Simulation summary

Calculations on thermal atomic layer deposition of CoSi2 from CoH(PF3)4 followed by Si2H6 on the Si-terminated CoSi2(111) surface (doses: 10 Pa for 2 s then 100 Pa for 10 s, with 5 s purges) with a mean-field microkinetic model on rev-vdW-DF2 (worse than guessing on published processes) (remark: this model missed its lab check; growth from the precursor alone may be false; no growth of CoSi2; that may be false, as this functional puts deposition too far uphill) yield a net Co growth per cycle (100 °C) of 0.00 atoms/nm², a net Si growth per cycle (100 °C) of 0.00 atoms/nm², a net Co growth per cycle (200 °C) of 0.00 atoms/nm², a net Si growth per cycle (200 °C) of 0.00 atoms/nm², a net Co growth per cycle (300 °C) of 0.022 atoms/nm² and a net Si growth per cycle (300 °C) of 0.044 atoms/nm².